[AM05] B2 CoGa [Pm-3m, no. 221] (remark: without LO-TO splitting): highest phonon wavenumber at q = 0 (without LO–TO splitting) = 255 cm⁻¹
[PET-MAD-S 1.6 (machine-learned potential)] K2TaBiO6 [P4/mmm] (remark: without LO-TO splitting): highest phonon wavenumber at q = 0 (without LO–TO splitting) = 762 cm⁻¹
[LDA] LiPdSn2 [Fm-3m, no. 225] (remark: without LO-TO splitting): highest phonon wavenumber at q = 0 (without LO–TO splitting) = 265 cm⁻¹
[PET-OMAD-S (machine-learned potential)] γ-MoC [P-6m2], +1.5% shear strain between [1-100] and [11-20] (remark: without LO-TO splitting): highest phonon wavenumber at q = 0 (without LO–TO splitting) = 592 cm⁻¹
[Stillinger-Weber (force field)] ordered ZnSe0.5Te0.5 [R3m, no. 160], -3% biaxial strain in the (0001) plane, other dimensions held (remark: without LO-TO splitting): highest phonon wavenumber at q = 0 (without LO–TO splitting) = 333 cm⁻¹
[PBE] WSeTe, freestanding sheet, +2.4% biaxial strain in its plane (remark: without LO-TO splitting): highest phonon wavenumber at q = 0 (without LO–TO splitting) = 266 cm⁻¹
[LDA] MnCl2 [R-3m], on the lattice of CoCl2 (remark: without LO-TO splitting): highest phonon wavenumber at q = 0 (without LO–TO splitting) = 311 cm⁻¹; vs expt.: unstrained MnCl2 (R-3m): highest zone-centre phonon = 234.5 cm⁻¹ (298 K, A1g mode, Raman)
[PET-MAD-S 1.6 (machine-learned potential)] ordered Hf0.5Ti0.5O2 [P21/c, no. 14] (remark: without LO-TO splitting): highest phonon wavenumber at q = 0 (without LO–TO splitting) = 796 cm⁻¹
[SevenNet-0 (machine-learned potential)] In2S2Te [I41md] (remark: without LO-TO splitting): highest phonon wavenumber at q = 0 (without LO–TO splitting) = 306 cm⁻¹
[PET-MAD-S 1.6 (machine-learned potential)] HfMoO5 [C2, no. 5] (remark: without LO-TO splitting): highest phonon wavenumber at q = 0 (without LO–TO splitting) = 920 cm⁻¹
[PBEsol] zinc-blende CdSe, -1.5% biaxial strain in the (111) plane (remark: without LO-TO splitting): highest phonon wavenumber at q = 0 (without LO–TO splitting) = 173 cm⁻¹; vs expt.: unstrained CdSe (zincblende, F-43m): zone-centre TO phonon = 169 cm⁻¹ (300 K)
[PBE] Cu2InScO4 [P-3m1] (remark: without LO-TO splitting): highest phonon wavenumber at q = 0 (without LO–TO splitting) = 699 cm⁻¹
[MACE-MPA-0 (machine-learned potential)] CaTaNb2O6 [Amm2] (remark: without LO-TO splitting): highest phonon wavenumber at q = 0 (without LO–TO splitting) = 702 cm⁻¹
[optB88-vdW] 1T-PtSe2 [P-3m1], -3% uniaxial strain along [1-100], other dimensions held (remark: doubtful: it relaxed to a cell whose proportions differ from the given one's by over 8%; without LO-TO splitting): highest phonon wavenumber at q = 0 (without LO–TO splitting) = 221 cm⁻¹
[GFN1-xTB (tight binding)] rock-salt VC (remark: without LO-TO splitting): highest phonon wavenumber at q = 0 (without LO–TO splitting) = 434 cm⁻¹
[PET-OMat-S (machine-learned potential)] Pt2GeSi [Pmc21] (remark: without LO-TO splitting): highest phonon wavenumber at q = 0 (without LO–TO splitting) = 370 cm⁻¹